Simulation summary

ωB97M-V//ωB97X-D3(BJ) gives the Sn(CH3)4···O pre-reaction complex for gas-phase abstraction leading to Sn(CH2)(CH3)3 + OH (triplet) (remark: not checked against measurements) a H − H(separated reactants) at 298 K of -3.2 kJ/mol.